DFT results

| Formula | Space group | Theory | ρ [g/cm³] | avg. NN distance rNN [angstrom] | Lattice parameter a [angstrom] | Cell parameter along the c axis [angstrom] | ⟨d⟩ from the N site to its 4 NNs [angstrom] |
|---|---|---|---|---|---|---|---|
| B2NAs | P-4m2 | r2SCAN meta-GGA | 4.794 | 1.784 | 2.991 | 4.279 | 1.720 |